Computed values

According to self-consistent phonons (a learned potential corrected by r²SCAN, on DFT's structure as the potential relaxed it when warm), BaGd2O4 (Pnma) (temperature: 900) has a lowest static mode wavenumber in the superlattice at 900 K from SCPH using an r2SCAN-corrected machine-learned force field of 37 cm-1, a static frequency of the softest cell-doubling mode at 900 K (SCPH, r2SCAN-corrected potential) of 37 cm-1, a static-limit frequency of the softest q = 0 optical phonon at 900 K from SCPH with a machine-learned force field corrected to r²SCAN of 45 cm-1, a SCPH anharmonicity parameter σ at T = 900 K with quantum nuclear motion, using an interatomic potential corrected to the r2SCAN level of 0.37, a SCPH atomic volume at 900 K using an r2SCAN-corrected potential of 16.63 Å^3/atom and a F_vib(900 K, SCPH, r2SCAN-corrected MLIP) of -250.8 meV/atom.